First-principles data

chalcopyrite magnesium germanium phosphide, P interstitial, at the allowed chemical potentials that minimize its formation energy; r²SCAN with HSE06 band edges; charge-state -3 formation energy (E_F at the VB maximum) 8.81 eV